formula & system & functional & remark & shortest axis of the pseudocubic unit cell [Å] & intermediate pseudocubic lattice parameter [Å] & pseudocubic long-axis length [Å] \\
\hline
monoclinic (P21/c) ZrO2 with Al on 12.5% of the cation sites and compensating vacancies on 3.12% of the O sites, with the dopants clustered on neighbouring sites & stress-free, Zr28Al4O62 cell & DFT (r2SCAN) & not checked against measurements & 5.125 & 5.152 & 5.307 \\
tetragonal (P42/nmc) ZrO2 with Al on 3.12% of the cation sites and V on 3.12% of the cation sites & stress-free, one quasi-random Zr30AlVO64 cell & hybrid DFT (HSE06) & not checked against measurements & 5.066 & 5.067 & 5.211 \\
non-polar Pbcn phase of Hf₀.₇₅Zr₀.₂₅O₂ with 3.12% of the cations replaced by Ba and 1.56% of the O sites vacant for charge compensation & zero external stress, random alloy modelled by one Hf₂₃Zr₈BaO₆₃ SQS & DFT-PBEsol & not checked against measurements & 4.956 & 5.207 & 5.675 \\
Er-doped polar orthorhombic HfO₂ (Pca2₁) with Er on 6.25% of cation sites and charge-compensating vacancies on 1.56% of O sites & lattice-matched to the polar phase's (111) plane under +2% biaxial strain, own minimum-energy orientation, cation disorder from a single Hf₃₀Er₂O₆₃ SQS & DFT-PBEsol & not checked against measurements & 5.075 & 5.103 & 5.281 \\